Computed values

When RbCl3 (rubidium chloride) (#166) is calculated with r2SCAN+rVV10, the density is 2.86 g/cm³, the energy above competing phases is 20 meV/atom and the cohesive energy is 2.47 eV/atom. When intermetallic Ba2Sr (#63) (temperature: 300) is calculated with PET-OMat, anharmonic (SCPH), static frequency at 300 K, on a structure that the potential relaxed and DFT didn't, the static frequency of the lowest optical mode at Γ at 300 K by SCPH in a learned potential is 21 cm⁻¹. When CsNi2Te3 (cesium nickel telluride) (#164) is calculated with r2SCAN+rVV10, the volume is 30.4 Å³/atom. When Na2CaTiO4 (sodium calcium titanium oxide) (#121) is calculated with HSE06, the computed band gap is 5.34 eV. We ran r2SCAN on SmBiV2O8 (samarium bismuth vanadium oxide) (#119) (remark: without LO-TO splitting) and found that its top optical phonon is 893 cm-1. We ran r2SCAN+rVV10 on I5K2NORu (#62) and found that its largest Brillouin figure n⁷p²/ρv is 1715.5 10⁻⁹ m² s/kg, its change of the mean refractive index with pressure is 88.67 10⁻³ per GPa, its largest stress-optic coefficient is 78.3 per TPa and its largest acousto-optic figure of merit for longitudinal sound is 403.03 10⁻¹⁵ s³/kg. We ran r2SCAN on LiBe2Zn2P3 (lithium beryllium zinc phosphide) (#166) and found that its net moment is 0.00 μB/atom. When Cl2FSc (#71) is calculated with r2SCAN, the net moment is 0.00 μB/atom. We ran PBE on intermetallic Ti2TaAl (#225) and found that its density is 7.48 g/cm³, its energy above competing phases is 75 meV/atom, its cohesive energy is 5.71 eV/atom and its states at Fermi level is 1.02 per eV per atom. When BaHgAsH (R3m) is calculated with HSE06, the computed band gap is 1.94 eV. We ran DD-r2SCANH with spin-orbit coupling on Rb2BaCeO4 (rubidium barium cerium oxide) (#12) and found that its computed band gap is 5.12 eV. When YAlSe3 (yttrium aluminum selenide) (#6) is calculated with r2SCAN+rVV10, the energy of formation is -1.57 eV/atom. When intermetallic MgCuAl (#62) (wavelength: 633, thickness: 10) is calculated with r2SCAN, for the best-conducting or the mean polarisation, the energy of the lowest plasmon for the best-conducting or the mean polarisation is 14.39 eV. When BaBeO4Si (#8) is calculated with HSE06, the computed band gap is 6.32 eV. When BH4K (#186) is calculated with r2SCAN, the electronic permittivity is 2.07, the lowest optical vibration at Γ is 35 cm⁻¹ and the highest vibration at Γ, with the longitudinal shift is 2409 cm⁻¹. We ran r2SCAN on B2O6PbTi (#148) and found that its energy of formation is -2.58 eV/atom.